Calculated properties

ScCrS3 [R-3, no. 148], Va_Sc^0 center, supercell of 30 atoms by DSH → calculated widest gap in the density of states around E_F 1.331 eV, total spin moment per cell 15 μ_B, maximum local spin moment 3.208 μ_B